First-principles data

## CuSnBi [F-43m]
DFT-LDA results
formation energy: 0.13 eV atom⁻¹

## Hf4RhAu [P4/mmm]
r²SCAN results
ρ(300 K): 24.5 μΩ cm

## PdAuZn [Cm]
AM05 results
calculated E_gap: 0.00 eV

## BeMgGeTe4 [I-4]
r2SCAN0 results
calculated minimum direct band gap: 2.803 eV